First-principles data

nitrogen-substituted ZrO2 in the antipolar orthorhombic Pbca structure (3.12% of anion sites substituted, compensating vacancies on 1.56% of oxygen sites), clamped to the polar phase's (001) plane at -2% biaxial strain, in its own lowest orientation, Zr32O61N2 cell by LDA (remark: not checked against measurements) => computed VBM–CBM gap (counting any defect levels) 3.16 eV
Li-doped monoclinic Hf0.5Zr0.5O2 (P21/c) with Li on 6.25% of cation sites and charge-compensating vacancies on 4.69% of O sites, stress-free, one quasi-random Hf15Zr15Li2O61 cell by HSE06 (remark: not checked against measurements) => computed VBM–CBM gap (counting any defect levels) 5.37 eV
coherent, periodic (001) multilayer of perovskite-phase CaTiO3 and CaHfO3, 1 and 1 cation planes in turn, stress-free, space group P21 by DD-PBE0 on r2SCAN+rVV10 geometries (remark: not checked against measurements) => computed VBM–CBM gap 4.42 eV
bilayer of GaSe-type Ga2SSe (Se-Ga-Ga-S from the bottom) on PtSe2 in AbC AbbA stacking, sites lettered from the bottom, anions in capitals, strained to a common lattice by rev-vdW-DF2 with spin-orbit coupling (remark: not checked against measurements) => computed VBM–CBM gap 1.04 eV